Computed values

We ran r2SCAN meta-GGA on a pair of substitutional chlorine (replacing molybdenum) and interstitial hydrogen atoms in molybdenum in Im-3m, cubic (108-site supercell, 2.17 Å apart, sharing no host neighbours, H beside 3 Mo) and found that its change in the relaxation volume on pairing is 0.4 Å³, its largest displacement of a host atom is 0.08 Å, its Bader charge of Cl is -0.78 e, its shortest Cl-Mo distance is 2.40 Å, its displacement of Cl off the lattice site is 0.59 Å and its Bader charge of H is -0.44 e.